Computed values

Compound  Space group  Case  Theory  Remark  Result
LaCuSi  I-4m2  -  PBEsol  -  DOS within ~0.2 eV of EF 0.789 states/eV per atom; Drude plasma energy ħω_p averaged over directions 2.745 eV; basal-plane Drude plasma energy ħω_p 2.937 eV; intraband plasma frequency ωp (E ∥ c) 2.316 eV; direction-averaged ρλ 18.98 10⁻¹⁶ Ω m²; (ρλ)_ab 16.77 10⁻¹⁶ Ω m²
LaNi₂Ga  R3̄m, No. 166  constrained to the LaNi₂Si lattice  PBEsol  doubtful: the average over energy may be far from the value at the Fermi level itself, and can even change the other way  DOS within ~0.2 eV of EF 0.717 states/eV per atom
BaFe₂SbAs  I4mm, No. 107  -  LDA  -  DOS within ~0.2 eV of EF 0.774 states/eV per atom
Ta₂Nb₂GeSi  P4mm, No. 99  -  HISS+SOC  -  DOS within ~0.2 eV of EF 0.323 states/eV per atom